Re5 cluster adsorbed on monolayer WS$_2$, lowest form found, unreacted with the surface by PBEsol (remark: the same calculation in r2SCAN+rVV10 missed its lab check; rests on an intact structure that is metastable against reacting with the surface) -> ΔE of fission into supported clusters of size 3 and 2 5.79 eV
α-MoO$_3$(010)-supported Rh_5 cluster (bare support), lowest form found, unreacted with the surface by r²SCAN+rVV10 (remark: this method missed its lab check; an atom lies within the surface; includes a change of depth between the clusters) -> ΔE of fission into supported clusters of size 3 and 2 0.74 eV